- hydroxylated monoclinic ZrO2(-111), with 4.5 bridging OH per nm², C atom (in C6H16HfN2; bonded to 3 H and C; one of 2 alike) of the adsorbed product of the step O-H* + O-Hf(NEtMe)3* → (O)2Hf(NEtMe)2* + HNEtMe (earlier: Hf(NEtMe)4 binds at O-H and loses NEtMe as HNEtMe), coverage 0.75 per nm²: r²SCAN ΔSCF on r²SCAN+rVV10 geometries (remark: its lab check passed, but had no case like this; the product may have lower forms) core-level C 1s binding energy (from the vacuum level of the adsorbate-free surface, calibrated to one measured line) 289.52 eV
- hydroxylated m-HfO₂(1̄11) with terminal and bridging OH coverages of 2.3 and 2.3 nm⁻², C atom (bonded to 3 H and N) of intact adsorbed MeNH2, surface coverage 0.76 nm⁻²: PBEsol ΔSCF on r²SCAN+rVV10 geometries (remark: its lab check passed, but had no case like this) core-level C 1s binding energy (from the vacuum level of the adsorbate-free surface, calibrated to one measured line) 291.15 eV
- (0001) surface of AlN with three fluorine atoms for every four outermost aluminum atoms, C atom (bonded to H and 2 C; C-C 1.39 Å) of intact adsorbed aniline, surface coverage 1.00 nm⁻²: r²SCAN ΔSCF on r²SCAN+rVV10 geometries (remark: its lab check passed, but had no case like this; the slab has an unscreened polarization field; the slab's own field lowers the top's lines by roughly 0.55 eV against the substrate's; a bond of the surface opens) core-level C 1s binding energy (from the vacuum level of the adsorbate-free surface, calibrated to one measured line) 290.81 eV
- bare (0001) surface of α-Al₂O₃, C atom (bonded to H, C and 2 Co, and to Al of the surface) of intact adsorbed dicobalt hexacarbonyl tert-butylacetylene, surface coverage 0.73 nm⁻²: HSE06 ΔSCF on r²SCAN+rVV10 geometries (remark: its lab check passed, but had no case like this; a bond of the surface opens) core-level C 1s binding energy (from the vacuum level of the adsorbate-free surface, calibrated to one measured line) 290.28 eV
- (0001) face of ruthenium with 25% of its hcp hollows filled by oxygen in a 2×2 superstructure, C atom (bonded to 3 H and N; C-N 1.47 Å; one of 3 alike) of intact adsorbed SiH2(NMe2)2, surface coverage 0.99 nm⁻²: r²SCAN ΔSCF on r²SCAN+rVV10 geometries (remark: its lab check passed, but had no case like this; at best metastable, as a reacted form is lower; a bond of the surface opens) core-level C 1s binding energy (from the Fermi level, calibrated to one measured line) 284.76 eV
- low-cristobalite SiO₂ (101) facet terminated by single silanols at 4.9/nm², C atom (in C3H8O2V; bonded to H, O and 2 C) of the adsorbed product of the step O-VO(OiPr)2* → O-VHO(OiPr)* + Me2C=O (earlier: VO(OiPr)3 binds at O-H and loses OiPr as iPrOH), surface coverage 0.61 nm⁻²: HSE06 ΔSCF on r²SCAN+rVV10 geometries (remark: its lab check passed, but had no case like this; the product may have lower forms) core-level C 1s binding energy (from the vacuum level of the adsorbate-free surface, calibrated to one measured line) 292.25 eV
- β-Si3N4(0001) with 6.0 OH and 6.0 NH per nm², C atom (in C12H33N4Zr; bonded to 3 H and N; C-N 1.44 Å; one of 3 alike) of reacted Zr(NEtMe)4 (turned into C12H33N4Zr (with H from the slab, on O)), coverage 0.67 per nm²: HSE06 ΔSCF on r²SCAN+rVV10 geometries (remark: its lab check passed, but had no case like this; the surface is metastable, as it has a lower form; other products may be lower) core-level C 1s binding energy (from the vacuum level of the adsorbate-free surface, calibrated to one measured line) 290.74 eV
- bare TiN(100), C atom (in C2H6N; bonded to 3 H and N; C-N 1.45 Å) of the adsorbed product of the step Hf(NMe2)3* → Hf(NMe2)2* + NMe2* (earlier: Hf(NMe2)4 dissociates at its bond to NMe2), coverage 0.86 per nm²: RPBE ΔSCF on r²SCAN+rVV10 geometries (remark: its lab check passed, but had no case like this; the program warned about the relaxation's electronic state; the product may have lower forms; the hole is probably overscreened in this small cell) core-level C 1s binding energy (from the Fermi level, calibrated to one measured line) 285.27 eV
- silicon (100) surface in the 2×1 reconstruction with one fluorine atom bonded to each dimer atom, C atom (in C9H17HfN2; bonded to H, 2 C and Hf; one of 5 alike) of reacted HfCp(NMe2)3 (split into C9H17FHfN2 (with F from the slab, with no bond to the surface) and C2H6N (on Si)), surface coverage 0.85 nm⁻²: HSE06 ΔSCF on r²SCAN+rVV10 geometries (remark: its lab check passed, but had no case like this; other products may be lower) core-level C 1s binding energy (from the vacuum level of the adsorbate-free surface, calibrated to one measured line) 290.52 eV
- clean β-Ga₂O₃(010) slab, C atom (bonded to 3 H and N; 2.3 Å above the adsorbate-free surface's top heavy atom) of intact adsorbed HfCp(NMe2)3, surface coverage 0.73 nm⁻²: HSE06 ΔSCF on r²SCAN+rVV10 geometries (remark: its lab check passed, but had no case like this; the surface is metastable, as it has a lower form; partly dissociated, with a bond stretched by over 18%; a bond of the surface opens) core-level C 1s binding energy (from the vacuum level of the adsorbate-free surface, calibrated to one measured line) 290.52 eV
- hydroxylated wurtzite ZnO(0001), with 5.6 bridging OH per nm², C atom (in C9H21O3Ti; bonded to 3 H and C; one of 6 alike) of the adsorbed product of the step O-H* + Ti(OiPr)4 → O-Ti(OiPr)3* + iPrOH, coverage 0.92 per nm²: PBEsol ΔSCF on r²SCAN+rVV10 geometries (remark: its lab check passed, but had no case like this; the slab has an unscreened polarization field; the slab's own field lowers the top's lines by roughly 0.2 eV against the substrate's; the product may have lower forms) core-level C 1s binding energy (from the vacuum level of the adsorbate-free surface, calibrated to one measured line) 287.81 eV
- clean Mo(110) surface, C atom (bonded to O and Co) of intact adsorbed Co(CO)3(NO), surface coverage 0.89 nm⁻²: r²SCAN ΔSCF on r²SCAN+rVV10 geometries (remark: its lab check passed, but had no case like this) core-level C 1s binding energy (from the Fermi level, calibrated to one measured line) 285.87 eV
- clean Si₀.₅Ge₀.₅(100)-p(2×2) with buckled dimers, C atom (bonded to 3 H and N; one of 4 alike) of intact adsorbed SiMe2(NMe2)2, surface coverage 0.82 nm⁻²: PBEsol ΔSCF on r²SCAN+rVV10 geometries (remark: its lab check passed, but had no case like this; one random arrangement of the alloy; at best metastable, as a reacted form is lower) core-level C 1s binding energy (from the vacuum level of the adsorbate-free surface, calibrated to one measured line) 291.73 eV
- clean NiSi(010) surface (indexed in Pnma with b as the shortest axis), C atom (bonded to 3 H and C; one of 2 alike) of intact adsorbed ZnEt2, surface coverage 0.44 nm⁻²: PBEsol ΔSCF on r²SCAN+rVV10 geometries (remark: its lab check passed, but had no case like this; the thin slab distorts; the surface is metastable, as it has a lower form; at best metastable, as a reacted form is lower) core-level C 1s binding energy (from the Fermi level, calibrated to one measured line) 284.08 eV
- clean Al(111) surface, C atom (in C2H5; bonded to 2 H and C, and to Al of the surface) of reacted GaEt3 (split into C4H10Ga (on Al) and C2H5 (on Al)), surface coverage 0.91 nm⁻²: PBEsol ΔSCF on r²SCAN+rVV10 geometries (remark: its lab check passed, but had no case like this; other products may be lower) core-level C 1s binding energy (from the Fermi level, calibrated to one measured line) 283.31 eV
- hydroxylated anatase TiO₂(001) at a terminal OH coverage of 4.7 nm⁻², C atom (in C4H9O; bonded to 3 H and C; one of 3 alike) of the adsorbed product of the step OH* + tBuOH → OtBu* + H2O, surface coverage 0.78 nm⁻²: HSE06 ΔSCF on r²SCAN+rVV10 geometries (remark: the real surface's full reconstruction is left out; the product may have lower forms) core-level C 1s binding energy (from the vacuum level of the adsorbate-free surface, calibrated to one measured line) 289.87 eV